PbI2 (lead(II) iodide), freestanding sheet / DFT (r2SCAN) / electron affinity: 3.77 eV
GaS, sheet / DFT-PBEsol / electron affinity: 3.80 eV